r2SCAN meta-GGA run on α-Al2O3 (R-3c), Ge on Al's site next to Mg on Al's site finished: lowest energy found relative to the nearest-neighbour configuration for defects 3.85 Å apart in charge state 0 = 0.25 eV
r2SCAN meta-GGA run on α-GaN, V_N–Li_Ga finished: lowest energy found relative to the nearest-neighbour configuration for defects 3.23 Å apart in charge state +1 = 0.99 eV, lowest energy found relative to the nearest-neighbour configuration for defects 3.73 Å apart in charge state +1 = 1.40 eV, lowest energy found relative to the nearest-neighbour configuration for defects 3.74 Å apart in charge state +1 = 1.45 eV, lowest energy found relative to the nearest-neighbour configuration for defects 4.54 Å apart in charge state +1 = 1.42 eV
r2SCAN meta-GGA run on Si-I, V_Si–Sn_Si finished: lowest energy found relative to the nearest-neighbour configuration for defects 3.85 Å apart in charge state 0 = 0.88 eV, lowest energy found relative to the nearest-neighbour configuration for defects 4.52 Å apart in charge state 0 = 1.32 eV, lowest energy found relative to the nearest-neighbour configuration for defects 5.45 Å apart in charge state 0 = 1.33 eV